First-principles data

Formula; Space group; Functional; Density of electronic states g(E) within roughly 0.4 eV on either side of the Fermi level [states/eV per atom]
Al1 Hf1 Pt1; P31m; hybrid DFT (HSE06); 0.309